Simulation summary

With r2SCAN+rVV10, we obtain for Ni_Ga in wurtz-stannite AgCd₂GaS₄ (1/4 substitution) a net spin magnetisation per cell of 3 μB and a largest on-site spin moment of 1.552 μB.

Calculations on a neutral Al vacancy (5-fold site) in Ca2Au4InAl3 [P-4m2] (30-atom cell) with HSE06 yield an electronic density of states near the Fermi level (within about 0.4 eV) of 0.355 states/eV per atom.

Calculations on Co3PtNi2 [I41/amd] with r2SCAN yield a polycrystalline transverse sound velocity of 3.038 km s⁻¹ and an elastic-constant Debye temperature T_D of 446.1 K.

Calculations on RaFAt [P4/nmm] with PET-MAD-S 1.6 (machine-learned potential) (remark: without LO-TO splitting) yield a top zone-centre optical mode of 202 cm-1.

With HSE06, we obtain for the (100) surface of In3GaP4 [I-42m] (11.5 Å film) an E_vac − E_VBM of 5.70 eV.

With mBEEF, we obtain for Cd_Ga in GaIr₂Zn [Fm3̄m, cubic] (1/8 substitution) an electronic density of states near the Fermi level (within about 0.4 eV) of 0.362 states/eV per atom.

Calculations on the AuBa₄Sr(110) surface [P2₁/m, monoclinic] (10.6 Å thick film) with HSE06 yield a calculated E_gap of 0.00 eV.

With PET-OMat-S (machine-learned potential), we obtain for Ag₄Au₂Mn₂Pd₃ [C2/m, monoclinic] a K_0 of 115 GPa.